Calculated properties

With r2SCAN, we obtain for R3m-structured InGaZnO4 with 7.7×10²⁰ Ti atoms per cubic centimeter in place of 6.25% of its In atoms (layered Ga/Zn ordering, periodically repeated neutral impurities, r2SCAN lattice of the pure host crystal, spin-orbit coupling not included) (remark: the same calculation in HSE06 missed its lab check) a conductivity effective mass along c (pristine host, rigid-band model, same electron density) of 0.395 mₑ and an optical effective mass perpendicular to the c axis (undoped host, rigid bands, same electron concentration) of 0.389 mₑ. Calculations on the etch step (*N)2SiF2 + HF(g) → (*N)SiF3 + *NH (HF breaking the Si-N back bond, with a neighbouring group of the surface as the proton's relay; once the site has reacted with 1 HF; the site also has a dative bond to *NH) on amorphous Si3N4 with NH2 and NH surface densities of 4.3 and 4.3 nm⁻² (at the Si that starts bonded to F at 1.64, F at 1.68, N at 1.86, N at 1.96 and N at 1.97 Å, whose 1.86 Å bond breaks, 1.16 nm² cell) with r2SCAN+rVV10 (remark: its edge-sharing tetrahedra may be unusually reactive; one patch of a glass that a learned potential made; one site of one small amorphous model; other bonds change too; the surface is metastable, as it has a lower form) yield a ZPE correction to the reaction energy (separated reactants → product) of 0.15 eV.